{"compound": "Br-covered Si(001)-2×1", "system": "neutral Ga atom on Si's site, 2.36 nm² cell", "method": "rev-vdW-DF2//r²SCAN+rVV10", "remark": "r2SCAN+rVV10 missed its lab check", "segregation energy to the 6th atomic layer from the 9th (negative = energetically favored) [eV]": -0.02, "surface segregation energy from atomic layer 9 to atomic layer 1 (top layer = 1), with the site's Br displaced to the gas as ½ Br2, negative if favourable [eV]": 1.02}
{"compound": "α-cristobalite SiO2(101) with 4.9 single silanols per nm²", "system": "etch step (*NH)2(*O)SiF + HF(g) + NH3(g) → (*NH)2SiF2 + *OH + NH3(g) (HF breaking the Si-O back bond, with NH3 as the proton's relay; NH in place of two of the site's O neighbours), 1.63 nm² cell", "method": "HSE06-D3(BJ)//r²SCAN+rVV10", "remark": "r2SCAN+rVV10 missed its lab check on barriers; a higher saddle may lie on the way; a proton is already shared or passed in the adsorbed state; the products lie above the transition state; the saddle covers only a later part of the step", "activation energy Ea with respect to the adsorbed reactant state [eV]": 1.38}